crystal	symmetry	case	theory	remark	result
C2 Na1 O2	P21/c	neutral V_{Na}, 40-atom supercell	PBEsol	doubtful	net spin moment of the cell 0.486 μB; largest spin moment on one atom 0.044 μB
Ga1 In1 Pd2 Ti2	P-6m2	neutral V_{In}, pure-element reservoirs, 36-atom supercell	HSE06	doubtful: it includes the strain energy of another functional's geometry	formation energy 1.39 eV
Hf2 Sb3 Sn1	P-4m2	neutral V_{Sn}, 24-atom supercell	r2SCAN-L	-	density of states within about 0.4 eV of the Fermi level 0.367 states/eV per atom
Ca4PtAu	P4/mmm	(101) surface, 8.1 Å film	r2SCAN+D3(BJ)	-	work function 2.75 eV
trigonal erbium trihydride	-	neutral V_{H} (9-fold site), 24-atom supercell	HSE06	doubtful: the result may owe much to the strain of another method's geometry	density of states within about 0.4 eV of the Fermi level 0.044 states/eV per atom; spin polarisation near the Fermi level 62.69 %
Pb6 Se5 Te1	C2/m	-	HISS	doubtful	hole mass (harmonic mean over directions) 0.131 m_e
C2 Hf1 S2 Sc3(11-20) surface	P3m1	t_film = 6.8 Å	HSE06	doubtful: it includes the strain energy of another functional's geometry	surface energy 1.97 J/m²
S1 Sb2 Se2	R-3m	-	LDA	-	bulk modulus 48 GPa
Mo1 Ni2 Si2	P4/mbm	As_{Si}, 1/12 substitution	r2SCAN+SOC	doubtful: it includes the strain energy of another functional's geometry	substitution energy 1.43 eV
In2Ga3AlN6	R3	C substituting for N (site 4 of 4), 1 in 12	HSE06	-	computed widest gap near the Fermi level 0.936 eV; computed gap between filled and empty levels 0.759 eV; net spin moment of the cell 1 μB; largest spin moment on one atom 0.304 μB
full-Heusler Co2MnGa	-	Ir_{Ga}, 1/8 substitution	PBEsol	-	density of states within about 0.4 eV of the Fermi level 0.750 states/eV per atom; spin polarisation near the Fermi level 36.68 %; net spin moment of the cell 36.2 μB; largest spin moment on one atom 2.704 μB
ordered Ba0.25Sr0.75S	P4/mmm	neutral V_{Sr} (site 1 of 2), pure-element reservoirs, 32-atom supercell	PBEsol	-	formation energy 7.60 eV
GeSiCSn	Pm	neutral Sn vacancy (site 2 of 2), 32-atom cell, from the pure elements	HSE06	doubtful: it includes the strain energy of another functional's geometry	formation energy 0.89 eV
O8 Ru3 Ti1	P2/m	neutral V_{Ru} (site 1 of 2), pure-element reservoirs, 48-atom supercell	HSE06	doubtful: it includes the strain energy of another functional's geometry	formation energy 4.91 eV
scandium(III) telluride(0001) surface	R-3c	t_film = 9.9 Å	HSE06	-	computed band gap 1.46 eV
Cu1 Ga2 Pd3(110) surface	P4/mmm	t_film = 6.6 Å	r2SCAN+SOC	-	work function 4.82 eV